Simulation summary

crystal, space group, case, functional, remark, result
Pb8SSe6Te, Cmmm, -, HISS+SOC, -, theoretical minimum direct band gap 0.258 eV
Hg₃Cd₂S₃Se₂, "Imm2, orthorhombic", "biaxial ε∥ = +2.4%, (001) plane", HSE12s, -, theoretical bandgap energy 0.8 eV
K₃Rb₃TeS₂Se₃, "R3, rhombohedral", [11̄00] axis strained uniaxially by +1.5%, PBEsol, without LO-TO splitting, highest phonon wavenumber at q = 0 (without LO–TO splitting) 357 cm-1
Sc₂Pd₂AgAu intermetallic, "Amm2, orthorhombic", -, HSE12s, -, theoretical bandgap energy 0.0 eV